First-principles data

crystal	space group	theory	calculated bandgap energy [eV]
Ca3ZnAl3Ge2	P-62m	optB88-vdW	0.00
Ca2MgTeS2	No. 71	DSH	3.03